Calculations on C18H12N2S2 in P-1, triclinic with HISS yield a mean electron mass of 2.98 m_e.

With r2SCAN meta-GGA, we obtain for BaLaNO in R3m a mean electron mass of 0.65 m_e.

Calculations on C12H12Cl4N2Ni in P-1, triclinic (using the C12H12Cl4N2Pd cell parameters) with r2SCAN+rVV10 yield a mean electron mass of 1.04 m_e.

With r2SCAN meta-GGA, we obtain for GeHfO3 in R3m, rhombohedral a mean electron mass of 0.64 m_e.

With DFT (PBEsol), we obtain for scheelite-type calcium molybdate (biaxially strained by +0.8% in the (100) plane) a mean electron mass of 2.62 m_e.

With LDA+U, we obtain for C5FeO5 in C2/c, monoclinic (external pressure of 2 GPa) a mean electron mass of 3.38 m_e.

Calculations on the lutetium indium chromium oxide LuInCr2O8 in P-3m1, trigonal with MS-PBEl (remark: doubtful) yield a mean electron mass of 1.57 m_e.

With EV93, we obtain for RbTaP2O8 in C2/m, monoclinic (remark: doubtful) a mean electron mass of 1.16 m_e.

Calculations on tin monoxide (SnO) in Pmn21, orthorhombic (biaxially strained by -1.5% in the (100) plane) with r2SCAN+rVV10 yield a mean electron mass of 0.32 m_e.

With HSE06 hybrid DFT, we obtain for the magnesium tantalum nitride Mg2TaN3 in C2/c, monoclinic (-1.5% strain applied along the [010] axis) a mean electron mass of 0.57 m_e.

Calculations on Cs2Ba2STe2 in C2/m, monoclinic (using the Cs2Pb2STe2 cell parameters) with HSE06 hybrid DFT yield a mean electron mass of 0.32 m_e.

Calculations on CoNb2O6 in C2/m with r2SCAN meta-GGA (remark: doubtful: the run may have ended in a false, metastable or unconverged electronic or spin state) yield a mean electron mass of 2.10 m_e.

With r2SCAN+D3(BJ), we obtain for the tungsten molybdenum selenide WMo3Se8 in P-6m2, hexagonal a mean electron mass of 0.59 m_e.

Calculations on InAlTeS2 in Cm with r2SCAN+D3(BJ) yield a mean electron mass of 0.27 m_e.

With DFT (PBEsol), we obtain for the yttrium scandium indium nitride YScInN3 in Imm2, orthorhombic (+1.5% strain applied along the [001] axis) a mean electron mass of 0.38 m_e.

With HSE06+D3, we obtain for C4H8N2S2 in C2/c, monoclinic a mean electron mass of 1.03 m_e.